Computed values

At the r2SCAN meta-GGA level, As2 Cs2 Li2 Se2 W1 (space group P2/c) shows a theoretical least direct gap of 1.46 eV.